When hexagonal magnesium diboride is calculated with r²SCAN, for the best-conducting or the mean polarisation (remark: above a zero of ε1 at 2.34 eV that is too damped to count), the energy of the lowest plasmon for the best-conducting or the mean polarisation is 20.09 eV.
We ran r²SCAN+rVV10, for the best-conducting or the mean polarisation on S5TeTi3 [P3m1, No. 156] (remark: above a zero of ε1 at 0.41 eV that is too damped to count) and found that its energy of the lowest plasmon for the best-conducting or the mean polarisation is 7.46 eV.
When Hg8Bi [I4/mmm] is calculated with r²SCAN+rVV10, for the best-conducting or the mean polarisation (remark: above a zero of ε1 at 0.70 eV that is too damped to count), the energy of the lowest plasmon for the best-conducting or the mean polarisation is 9.14 eV.
When tetragonal diplatinum silicide is calculated with r²SCAN, for the best-conducting or the mean polarisation (remark: above a zero of ε1 at 3.58 eV that is too damped to count), the energy of the lowest plasmon for the best-conducting or the mean polarisation is 22.34 eV.
We ran r²SCAN+rVV10, for the best-conducting or the mean polarisation on GaLa3O [Pm-3m, No. 221] (remark: above a zero of ε1 at 1.09 eV that is too damped to count) and found that its energy of the lowest plasmon for the best-conducting or the mean polarisation is 8.39 eV.
When CaTaB4 [P6/mmm] is calculated with r²SCAN, for the best-conducting or the mean polarisation (remark: above a zero of ε1 at 0.88 eV that is too damped to count), the energy of the lowest plasmon for the best-conducting or the mean polarisation is 19.84 eV.
When Heusler Co2FeSi is calculated with r²SCAN, for the best-conducting or the mean polarisation, the energy of the lowest plasmon for the best-conducting or the mean polarisation is 1.31 eV.
We ran r²SCAN, for the best-conducting or the mean polarisation on Au3In4Sr2 [P-62m, No. 189] and found that its energy of the lowest plasmon for the best-conducting or the mean polarisation is 11.02 eV.
We ran r²SCAN+rVV10, for the best-conducting or the mean polarisation on InSb4Te7 [P-3m1] (remark: above a zero of ε1 at 0.22 eV that is too damped to count) and found that its energy of the lowest plasmon for the best-conducting or the mean polarisation is 16.09 eV.
When ThCoC2 [Amm2] is calculated with r²SCAN, for the best-conducting or the mean polarisation (remark: above a zero of ε1 at 0.71 eV that is too damped to count), the energy of the lowest plasmon for the best-conducting or the mean polarisation is 16.03 eV.
We ran r²SCAN, for the best-conducting or the mean polarisation on Co7Ni3 [Amm2, No. 38] (remark: above a zero of ε1 at 6.51 eV that is too damped to count) and found that its energy of the lowest plasmon for the best-conducting or the mean polarisation is 12.16 eV.
When Ni4Sn2Sr [I4/mcm, No. 140] is calculated with r²SCAN+rVV10, for the best-conducting or the mean polarisation (remark: above a zero of ε1 at 1.91 eV that is too damped to count), the energy of the lowest plasmon for the best-conducting or the mean polarisation is 13.62 eV.
When MnTiV2 [Immm, No. 71] is calculated with r²SCAN, for the best-conducting or the mean polarisation (remark: above a zero of ε1 at 1.32 eV that is too damped to count), the energy of the lowest plasmon for the best-conducting or the mean polarisation is 10.50 eV.
We ran r²SCAN+rVV10, for the best-conducting or the mean polarisation on Ba3In2Rh2 [C2/m, No. 12] (remark: above a zero of ε1 at 0.75 eV that is too damped to count) and found that its energy of the lowest plasmon for the best-conducting or the mean polarisation is 8.68 eV.
We ran r²SCAN, for the best-conducting or the mean polarisation on thorium digermanide [Cmcm, No. 63] (remark: above a zero of ε1 at 2.50 eV that is too damped to count) and found that its energy of the lowest plasmon for the best-conducting or the mean polarisation is 15.33 eV.
We ran r²SCAN, for the best-conducting or the mean polarisation on BaIn2Al2 [I4/mmm] (remark: above a zero of ε1 at 1.20 eV that is too damped to count) and found that its energy of the lowest plasmon for the best-conducting or the mean polarisation is 11.21 eV.
When ordered TiSb0.5P0.5 [P63/mmc, No. 194] (wavelength: 555, thickness: 200) is calculated with PBEsol, for the best-conducting or the mean polarisation (remark: above a zero of ε1 at 0.28 eV that is too damped to count), the energy of the lowest plasmon for the best-conducting or the mean polarisation is 18.38 eV.
When BSn3Zr5 [P63/mcm, No. 193] is calculated with r²SCAN, for the best-conducting or the mean polarisation (remark: above a zero of ε1 at 1.05 eV that is too damped to count), the energy of the lowest plasmon for the best-conducting or the mean polarisation is 17.03 eV.
We ran r²SCAN+rVV10, for the best-conducting or the mean polarisation on CoTe [P63/mmc] (remark: above a zero of ε1 at 0.25 eV that is too damped to count) and found that its energy of the lowest plasmon for the best-conducting or the mean polarisation is 19.50 eV.
We ran r²SCAN+rVV10, for the best-conducting or the mean polarisation on ordered Zr0.5Ti1.5As [I4mm, No. 107] (remark: above a zero of ε1 at 2.18 eV that is too damped to count) and found that its energy of the lowest plasmon for the best-conducting or the mean polarisation is 19.07 eV.
When BSe3Y4 [Cmmm, No. 65] is calculated with r²SCAN, for the best-conducting or the mean polarisation (remark: above a zero of ε1 at 1.02 eV that is too damped to count), the energy of the lowest plasmon for the best-conducting or the mean polarisation is 16.51 eV.
We ran r²SCAN+rVV10, for the best-conducting or the mean polarisation on CaO2Y2 [I4/mmm, No. 139] and found that its energy of the lowest plasmon for the best-conducting or the mean polarisation is 2.71 eV.
When Ta8W [I4/mmm, No. 139] is calculated with r²SCAN+rVV10, for the best-conducting or the mean polarisation (remark: above a zero of ε1 at 2.08 eV that is too damped to count), the energy of the lowest plasmon for the best-conducting or the mean polarisation is 22.75 eV.
When Zr4C3N [R-3m] is calculated with r²SCAN, for the best-conducting or the mean polarisation (remark: above a zero of ε1 at 1.36 eV that is too damped to count), the energy of the lowest plasmon for the best-conducting or the mean polarisation is 15.97 eV.